transition-state theory on r2SCAN+rVV10 predicts that the reaction [C4H9N]H* + Ru(EtCp)2 → [C4H9N]Ru(EtCp)* + EtCpH (Ru(EtCp)2 = bis(ethylcyclopentadienyl)ruthenium) at a full inhibitor layer of butylamine (bound by BuNH2 → C4H10N* + ½ H2; 5.6 per nm²) on bare TiN(100) (1.78 nm² cell, gas at 10 Pa) (remark: not checked against measurements; a structure isn't fully relaxed; from a constrained structure, not a true saddle; its electronic state is in doubt; the final products' energy is unknown; with estimated vibrations) has a lg(r_net / s⁻¹) per site, competing pathways excluded, T = 150 °C of -80.7, a lg(r_net / s⁻¹) per site, competing pathways excluded, T = 250 °C of -65.5 and a lg(r_net / s⁻¹) per site, competing pathways excluded, T = 350 °C of -55.1.
LAK on r2SCAN geometries predicts that a Ga atom (bonded to 5 O; 3.37 Å from the defect) at interstitial H (charge -1; as a hydroxyl; nearest metals Zn at 2.4 Å, Ga at 2.7 Å, In at 2.8 Å, In at 2.9 Å and Zn at 3.3 Å) in amorphous InGaZnO₄ (remark: such values missed their lab check; a learned potential made the glass; metals trap two of the electrons, and in HSE06 such forms are almost never as stable as charge +1; includes a lasting rearrangement of the glass) has a ⁷¹Ga quadrupolar coupling constant C_Q of 14.1 MHz.
r2SCAN+rVV10//rev-vdW-DF2 predicts that breakdown of CC(C)O already adsorbed on molybdenum (110) into CCO* and adsorbed C (remark: the same calculation in rev-vdW-DF2 missed its lab check) has a forward activation barrier from the adsorbed reactant of 0.81 eV.
transition-state theory on rev-vdW-DF2//r2SCAN+rVV10 gives the reaction [C2H3O2]* + MoCl5 → Cl* + [C2H3O2]MoCl4* at a full inhibitor layer of acetic acid (bound by AcOH → C2H3O2* + ½ H2; 7.2 per nm²), less one molecule per cell, on Pt (111), bare (in-plane cell area 1.67 nm², pressure of the gas 10 Pa) (remark: not checked against measurements; a product has no bond to the surface, and might desorb; each molecule is taken to wait as the bound ion; the adsorbed precursor is ionized, so this holds only at about one per cell; the product can fall back, so it assumes a further step that takes 1 s; with estimated vibrations) a lg(r_net / s⁻¹) per site, competing pathways excluded, T = 250 °C of -0.5, a lg(r_net / s⁻¹) per site, competing pathways excluded, T = 400 °C of -3.5 and a lg(r_net / s⁻¹) per site, competing pathways excluded, T = 550 °C of -5.3.
rev-vdW-DF2 on r2SCAN+rVV10 geometries predicts that the reaction Si-N + HCl → Si-Cl + H-N of one molecule with one Si-N bond in amorphous SiOCN with 11% H (modelled as Si40O40N18C10H14) (at one 1.81 Å bond picked as typical, with the attacked Si bonded to 2 O and 2 N, and the leaving N to 3 Si at angles of 106° and 127° to the bond) (remark: the same calculation in r2SCAN+rVV10 missed its lab check on reaction energies; the glass is a bond-switching model) has a reaction energy relative to the gas-phase molecule and the pristine glass (negative = exothermic) of 0.90 eV.
PBEsol predicts that Sr-doped, O-deficient anatase TiO₂ (1 Sr_Ti + 1 V_O in 16 f.u.) (lowest arrangement found, stress-free, space group Pm, the ideal anatase cell's axes a ≤ b, single domain at 0 K and fixed strain) (remark: the same calculation in r2SCAN+rVV10 missed its lab check; the cell is polar, so this may be a frozen ferroelectric's response) has an average static dielectric constant of 46.6, a static k-value in the a direction of 40.4, a total (electronic + ionic) dielectric constant along b of 75.0 and a static k value in the c direction of 24.3.
scalar-relativistic r2SCAN predicts that an isolated Fe⁰–Sn⁰ atom pair (putative electronic ground state) has an energy gap between the two lowest electronic configurations found at 1.6 Å of 0.17 eV, an energy gap between the two lowest electronic configurations found at 1.8 Å of 0.11 eV, an energy gap between the two lowest electronic configurations found at 2 Å of 0.14 eV and an energy gap between the two lowest electronic configurations found at 2.2 Å of 0.11 eV.
r2SCAN with HSE06 band edges gives interstitial P in cubic Sc2O3 (space group Ia-3) (remark: a lower state may be missing; the guest may have taken a host atom's site) a ZPL energy for hole capture by the -3 charge state of 4.06 eV, a reorganization energy for hole capture by the q = -3 defect of 1.04 eV and a spectral width of the emission at T = 300 K (h⁺ capture, initial q = -3) of 0.64 eV.
LAK on r2SCAN geometries gives an O atom (bonded to 3 Ga; 3.30 Å from the defect) at an O vacancy (charge +2; the missing O was bonded to 1 In and 2 Ga; nearest metals Ga at 2.2 Å, In at 2.6 Å, Ga at 3.0 Å, Zn at 3.4 Å and In at 3.5 Å) in a-InGaZnO (In:Ga:Zn = 1:3:2) (remark: such values missed their lab check; a learned potential made the glass; includes a lasting rearrangement of the glass) a nuclear quadrupole coupling constant C_Q of ¹⁷O of 4.76 MHz.
r2SCAN+rVV10//rev-vdW-DF2 predicts that the elementary step MoO(NH)Cl* → MoO(NH)* + Cl* on β-Mo₂N(001) (Mo/N termination) (remark: the same calculation in rev-vdW-DF2 missed its lab check; the program warned about an electronic state) has a forward activation barrier from the adsorbed reactant of 0.28 eV.
r2SCAN+rVV10 predicts that a 6-atom Cu cluster on bare hexagonal La2O3(0001) (most favorable stacked or standing-up configuration) has a minimum Cu–Cu distance within the cluster of 2.22 angstrom, a distance to the nearest surface O atom of 1.92 angstrom, a net Bader charge of the cluster of 0.00 e, a ms of the cluster (Hirshfeld, net) of 0.0 Bohr magnetons and a binding energy of the cluster to the surface, relative to the free cluster in the same frozen geometry (positive if bound) of 4.71 eV.
transition-state theory on optB88-vdW//r2SCAN+rVV10 (no better than guessing on published processes) predicts that the initial uptake of HfCl4 after the inhibitor 3-hexyne (100 Pa; a full layer wherever it stays) on non-crystalline MoO₃ bearing 4.1 surface OH per nm² as a stand-in for the native oxide of Mo metal in comparison with non-crystalline SiO₂ bearing 4.1 surface OH per nm² (10 Pa precursor partial pressure) (remark: r2SCAN+rVV10 missed its lab check on sticking probabilities; first steps on ideal surfaces, not a film's selectivity; one patch of a glass that a learned potential made; the slab has a lower form; this approach missed its lab check on selectivity; uptake on oxidised Mo is rough) has a log₁₀ of the uptake selectivity ratio, oxidized Mo over SiO₂, at 150 °C of -2.6, a log₁₀ of the uptake selectivity ratio, oxidized Mo over SiO₂, at 250 °C of -2.9 and a log₁₀ of the uptake selectivity ratio, oxidized Mo over SiO₂, at 350 °C of -3.1.